With rev-vdW-DF2, we obtain for the band of the O-H stretch of OH bonded to Si (one mode per cell) at the reacting site before the step Hf-O-H* + ZrCl4 → Hf-O-ZrCl3* + HCl (earlier: HfCl4 binds at O-H and loses Cl as HCl, then H2O replaces the grafted group's Cl with OH, releasing HCl (three times)) on α-cristobalite SiO2(101) surface with 4.9 single silanol groups per nm² (1.6 nm² per periodic cell) (remark: not checked against measurements) an IR intensity per cell from the dynamic dipole normal to the surface of 6.3 km/mol.